{"formula": "(101)-oriented α-cristobalite SiO2 with a single-silanol surface concentration of 4.9 × 10¹⁴ cm⁻²", "case": "F atom (in F4HW; bonded to W; accepting an H bond from O; one of 4 alike) of the adsorbed product of the step O-WF5* + Si2H6 → O-WHF4* + SiH2(SiH3)F (earlier: WF6 binds at O-H and loses F as HF), coverage 0.61 per nm²", "xc": "r²SCAN on r²SCAN+rVV10 geometries", "remark": "the product may have lower forms", "Bader charge of F (ground state) [e]": -0.62, "range of the initial-state F 1s shifts over the like atoms (highest less lowest) [eV]": 0.41}
{"formula": "amorphous Al2O3 with 7.2 F per nm²", "case": "surface F atom (bonded to Al, and to Al of the adsorbate; 0.4 Å above the adsorbate-free surface's top heavy atom) beside intact adsorbed AlMe3, coverage 0.90 per nm²", "xc": "r²SCAN on r²SCAN+rVV10 geometries", "remark": "one small patch, and a learned potential made the glass; the surface is metastable, as it has a lower form; partly dissociated, with a bond stretched by over 18%; at best metastable, as a reacted form is lower; a bond of the surface opens", "Bader charge of F (ground state) [e]": -0.89, "Bader charge of F (with the core hole, counting its charge) [e]": -0.07}